Simulation summary

HISS run on cubic Li2PtH6(111) slab [Fm-3m], 3.8 Å film finished: calculated bandgap energy = 5.36 eV